Computed values

Calculations on TiSnSb (Fddd) with DFT-r2SCAN yield a total magnetic moment per atom of 0.00 Bohr magnetons per atom.

With DFT-PBE, we obtain for Ba2MgBr6 (Fm-3m) a volumetric mass density of 4.59 g/cc, an E_hull (compound itself excluded from the hull) of 121 meV/atom and an atomisation energy per atom of 3.40 eV/atom.